{"compound": "bare (0001) surface of α-Al2O3", "system": "Si atom (in Cl5Si2; bonded to 2 Cl and Si, and to 3 O of the surface) of reacted Si2Cl6 (split into Cl5Si2 (on Al and O) and Cl (on Al)), coverage 0.73 × 10¹⁴ cm⁻²", "method": "r²SCAN ΔSCF on r²SCAN+rVV10 geometries", "remark": "not checked against measurements; other products may be lower", "Si 2p3/2 BE shift (reference: Si attached to Si and 3 Cl in Si2Cl6 vapor) [eV]": -1.32, "initial-state Si 2p3/2 binding energy shift with respect to Si bound to 3 Cl and another Si in gaseous Si2Cl6 [eV]": -0.19, "ΔBE_final-state(Si 2p3/2) vs. Si bonded to 3 Cl and Si in Si2Cl6(g) [eV]": -1.13}
{"compound": "clean RuAl(110)", "system": "Si atom (in CH3Si; bonded to C, and to 2 Ru and Al of the surface) of reacted SiMeCl3 (split into CH3Si (on Al and Ru) and 3 × Cl (on Al and Ru)), coverage 1.00 × 10¹⁴ cm⁻²", "method": "PBEsol ΔSCF on r²SCAN+rVV10 geometries", "remark": "not checked against measurements; other products may be lower", "core-level Si 2p3/2 binding-energy shift (relative to Si bonded to C and 3 Cl in gaseous SiMeCl3, after adding the adsorbate-free surface's work function) [eV]": -4.61}
{"compound": "pristine NiSi(010) in the Pnma setting with b as the smallest lattice parameter", "system": "Si atom (in C3H9Si; bonded to 3 C, and to Si of the surface) of reacted SiMe3F (split into C3H9Si (on Si) and F (on Si)), coverage 0.89 × 10¹⁴ cm⁻²", "method": "PBEsol ΔSCF on r²SCAN+rVV10 geometries", "remark": "not checked against measurements; the thin slab distorts; the surface is metastable, as it has a lower form; other products may be lower", "core-level Si 2p3/2 binding-energy shift (relative to Si bonded to F and 3 C in gaseous SiMe3F, after adding the adsorbate-free surface's work function) [eV]": -2.77}
{"compound": "Si(100)-(2×1):Cl with Cl–Si–Si–Cl dimers", "system": "Si atom (in SiH3; bonded to 3 H, and to Si of the surface) of reacted Si2H6 (split into ClH3Si (with Cl from the slab, with no bond to the surface) and SiH3 (on Si)), coverage 0.85 × 10¹⁴ cm⁻²", "method": "r²SCAN ΔSCF on r²SCAN+rVV10 geometries", "remark": "not checked against measurements; other products may be lower", "Si 2p3/2 BE shift (reference: Si attached to Si and 3 H in Si2H6 vapor) [eV]": -1.27, "initial-state Si 2p3/2 binding energy shift with respect to Si bound to 3 H and another Si in gaseous Si2H6 [eV]": 0.73, "ΔBE_final-state(Si 2p3/2) vs. Si bonded to 3 H and Si in Si2H6(g) [eV]": -2.00}
{"compound": "bare (111)-oriented copper surface", "system": "Si atom (in Cl2HSi; bonded to H and 2 Cl, and to 3 Cu of the surface) of reacted SiHCl3 (split into Cl2HSi (on Cu) and Cl (on Cu)), coverage 1.14 × 10¹⁴ cm⁻²", "method": "r²SCAN ΔSCF on r²SCAN+rVV10 geometries", "remark": "not checked against measurements; other products may be lower", "work-function-corrected Si 2p3/2 binding-energy shift (φ of the adsorbate-free surface added) relative to Si coordinated by H and 3 Cl in the free SiHCl3 molecule [eV]": -3.86, "initial-state part of the Si 2p3/2 shift (relative to Si bonded to H and 3 Cl in gaseous SiHCl3, after adding the adsorbate-free surface's work function) [eV]": -0.62, "final-state (screening) part of the Si 2p3/2 shift (relative to Si bonded to H and 3 Cl in gaseous SiHCl3, after adding the adsorbate-free surface's work function) [eV]": -3.24}
{"compound": "α-cristobalite SiO2(101) with 4.9 single silanols per nm²", "system": "Si atom (in C4H11NSi; bonded to H and N, and to O of the surface) of the adsorbed product of the step O-SiH2(NEt2)* + H → O-SiH(NEt2)* + H2 (earlier: SiH2(NEt2)2 binds at O-H and loses NEt2 as HNEt2), coverage 0.61 per nm²", "method": "HSE06 ΔSCF on r²SCAN+rVV10 geometries", "remark": "not checked against measurements; the product may have lower forms", "core-level Si 2p3/2 binding-energy shift (relative to Si bonded to 2 H and 2 N in gaseous SiH2(NEt2)2) [eV]": 1.00}
{"compound": "amorphous InGaZnO4 with 6.9 OH groups/nm²", "system": "Si atom (bonded to 2 H and 2 Cl, and to O of the surface) of intact adsorbed SiH2Cl2, coverage 0.86 × 10¹⁴ cm⁻²", "method": "PBEsol ΔSCF on r²SCAN+rVV10 geometries", "remark": "not checked against measurements; one small patch, and a learned potential made the glass; the surface is metastable, as it has a lower form; at best metastable, as a reacted form is lower", "Si 2p3/2 CLS (reference: Si bonded to 2 H and 2 Cl in SiH2Cl2 gas) [eV]": -1.86}
{"compound": "clean AlN(10-10)", "system": "Si atom (bonded to 2 N and 2 C) of intact adsorbed SiMe2(NMe2)2, coverage 1.08 × 10¹⁴ cm⁻²", "method": "PBEsol ΔSCF on r²SCAN+rVV10 geometries", "remark": "not checked against measurements; at best metastable, as a reacted form is lower", "Si 2p3/2 XPS peak shift in binding energy, referenced to the Si site bonded to 2 N and 2 C in SiMe2(NMe2)2 gas [eV]": 1.51}
{"compound": "hydroxylated monoclinic HfO2(-111), with 2.3 terminal OH and 2.3 bridging OH per nm²", "system": "Si atom (bonded to N and 3 C) of intact adsorbed SiMe3(NMe2), coverage 0.76 per nm²", "method": "r²SCAN ΔSCF on r²SCAN+rVV10 geometries", "remark": "not checked against measurements", "Si 2p3/2 XPS chemical shift vs. Si bonded to N and 3 C in gas-phase DMATMS [eV]": 0.06, "initial-state part of the Si 2p3/2 shift (relative to Si bonded to N and 3 C in gaseous SiMe3(NMe2)) [eV]": 1.10, "final-state (screening) part of the Si 2p3/2 shift (relative to Si bonded to N and 3 C in gaseous SiMe3(NMe2)) [eV]": -1.04}
{"compound": "Ru(0001), with a quarter layer of O in hcp hollows (2×2)", "system": "Si atom (in Br2Si; bonded to 2 Br, and to O and Ru of the surface) of reacted SiBr4 (split into Br2Si (on O and Ru) and 2 × Br (on Ru)), coverage 0.99 per nm²", "method": "RPBE ΔSCF on r²SCAN+rVV10 geometries", "remark": "not checked against measurements; other products may be lower", "ΔBE(Si 2p3/2) vs. Si bonded to 4 Br in gas-phase SiBr4, after adding the work function Φ of the adsorbate-free surface [eV]": -3.89}
{"compound": "pristine p(2×2)-reconstructed Ge(100) with buckled dimers", "system": "Si atom (in H2ISi; bonded to 2 H and I, and to Ge of the surface) of reacted SiH2I2 (split into H2ISi (on Ge) and I (on Ge)), coverage 0.78 × 10¹⁴ cm⁻²", "method": "HSE06 ΔSCF on r²SCAN+rVV10 geometries", "remark": "not checked against measurements; other products may be lower; less sure, as electrons probably drifted into a level that the hole pulls down", "Si 2p3/2 CLS (reference: Si bonded to 2 H and 2 I in SiH2I2 gas) [eV]": -2.41}
{"compound": "β-Si3N4(0001) termination carrying 6.0 NH2 + 6.0 NH per nm²", "system": "Si atom (bonded to 2 Cl, and to N of the surface) of intact adsorbed SiCl2, coverage 0.67 × 10¹⁴ cm⁻²", "method": "HSE06 ΔSCF on r²SCAN+rVV10 geometries", "remark": "not checked against measurements; at best metastable, as a reacted form is lower", "Si 2p3/2 chemical shift referenced to the silicon atom bonded to 2 Cl in the free SiCl2 molecule [eV]": -4.07}
{"compound": "Ir(111) slab with a p(2×2) array of O adatoms in threefold fcc positions (¼ monolayer)", "system": "Si atom (in Cl2Si; bonded to 2 Cl, and to O and Ir of the surface) of reacted Si2Cl6 (split into Cl2Si (on Ir and O), Cl3OSi (with O from the slab, on Ir) and Cl (on Ir)), coverage 0.98 × 10¹⁴ cm⁻²", "method": "r²SCAN ΔSCF on r²SCAN+rVV10 geometries", "remark": "not checked against measurements; other products may be lower", "vacuum-referenced Si 2p3/2 binding-energy shift (work function of the adsorbate-free surface added) vs. gas-phase Si2Cl6 (Si bonded to 3 Cl and Si) [eV]": -2.00, "initial-state term of ΔEB(Si 2p3/2) relative to Si bonded to 3 Cl and Si in gaseous Si2Cl6 (adsorbate-free work function φ added to the surface EB) [eV]": 0.12, "final-state contribution ΔE_final to the Si 2p3/2 BE shift from Si bonded to 3 Cl and Si in gaseous Si2Cl6 (vacuum-referenced by adding the adsorbate-free surface's work function) [eV]": -2.12}
{"compound": "clean, distorted cubic TaN(100) surface", "system": "Si atom (bonded to N of the surface) of reacted SiH4 (split into SiH2 (on N and Ta) and 2 × H (on Ta)), coverage 0.65 × 10¹⁴ cm⁻²", "method": "r²SCAN ΔSCF on r²SCAN+rVV10 geometries", "remark": "not checked against measurements; the thin slab distorts; the surface is metastable, as it has a lower form; the slab is probably too thin, so it may be 0.4 eV off; other products may be lower", "ΔBE(Si 2p3/2) vs. Si bonded to 4 H in gas-phase SiH4, after adding the work function Φ of the adsorbate-free surface [eV]": -3.00, "Si 2p3/2 BE shift due to initial-state effects, relative to Si with bonds to 4 H in SiH4 vapor, with the adsorbate-free surface's WF added [eV]": 0.38, "core-hole screening part of ΔEB(Si 2p3/2) relative to Si coordinated by 4 H in SiH4(g), with the adsorbate-free work function Φ added [eV]": -3.38}
{"compound": "bare (111)-oriented rhodium surface", "system": "Si atom (bonded to 3 N, and to 2 Rh of the surface) of intact adsorbed SiH(NMe2)3, coverage 1.01 × 10¹⁴ cm⁻²", "method": "r²SCAN ΔSCF on r²SCAN+rVV10 geometries", "remark": "not checked against measurements; partly dissociated, with a bond stretched by over 18%; at best metastable, as a reacted form is lower", "core-level Si 2p3/2 binding-energy shift (relative to Si bonded to H and 3 N in gaseous SiH(NMe2)3, after adding the adsorbate-free surface's work function) [eV]": -0.68, "initial-state part of the Si 2p3/2 shift (relative to Si bonded to H and 3 N in gaseous SiH(NMe2)3, after adding the adsorbate-free surface's work function) [eV]": 2.33, "final-state (screening) part of the Si 2p3/2 shift (relative to Si bonded to H and 3 N in gaseous SiH(NMe2)3, after adding the adsorbate-free surface's work function) [eV]": -3.01}
{"compound": "hydroxylated anatase TiO2 (001) facet with 4.7 singly coordinated OH groups per nm²", "system": "Si atom (bonded to N and 3 C) of intact adsorbed SiMe3(NMe2), coverage 0.78 × 10¹⁴ cm⁻²", "method": "HSE06 ΔSCF on r²SCAN+rVV10 geometries", "remark": "not checked against measurements; the real surface's full reconstruction is left out; at best metastable, as a reacted form is lower", "Si 2p3/2 XPS chemical shift vs. Si bonded to N and 3 C in gas-phase DMATMS [eV]": 0.09}